formula; space group; case; method; result
FeAuSb4 (iron gold antimonide); P2/m, #10; -3% equibiaxial strain in (001); r2SCAN; "density of states within about 0.2 eV of the Fermi level 0.369 states/eV per atom; energy relative to the unstrained cell 26.95 meV/atom; mean in-plane stress, positive in tension -6.626 GPa"
NiAgAs (nickel silver arsenide); F-43m, #216; -; PBEsol; theoretical band gap 0.00 eV
MgGa2SSe3; P1, #1; uniaxially strained by -1% along [001]; PBEsol+D3; volume 23.4 Å³/atom
C8H5ClN4; P-1, #2; external pressure of 4.5 GPa; r2SCAN+D3(BJ)-ATM; theoretical smallest direct gap 2.714 eV
C4Br2F6Te; C2/c, #15; -; rVV10; lowest optical phonon at the zone centre (negative if imaginary) 23.01 cm⁻¹
MgSn5Se6 (magnesium tin selenide); C2/m, #12; -; HSE06; mean distance from the Se site to its 6 nearest neighbours 2.982 Å
MgAl2HfO6 (magnesium aluminum hafnium oxide); R3, #146; -; r2SCAN; "density 6.064 g/cm³; mean distance to the nearest neighbour 1.902 Å; lattice constant a 5.023 Å; lattice constant c 13.26 Å; mean distance from the Hf site to its 6 nearest neighbours 2.086 Å"
AgMgInTe3 (silver magnesium indium telluride); Cm, #8; -; MACE-MPA-0 (machine-learned potential); volume 35.0 Å³/atom
rubidium calcium hydride (RbCaH3); Pm-3m, #221; -; r2SCAN; hole mass (harmonic mean over directions) 1.638 m_e
Na3Mn2AsO6; C2/m, #12; cell parameters taken from Na3Mn2SbO6; PBEsol+DMFT; "largest lasting moment of a d shell in the paramagnet 4.857 μB; largest instantaneous moment of a d shell 4.871 μB"
ZrW4Se10 (zirconium tungsten selenide); P-3m1, #164; -; r2SCAN+rVV10; volume 21.5 Å³/atom
intermetallic Sr4AuZn3; Pmm2, #25; -3% equibiaxial strain in (001); PBEsol; "density of states within about 0.2 eV of the Fermi level 0.731 states/eV per atom; mean in-plane stress, positive in tension -1.262 GPa"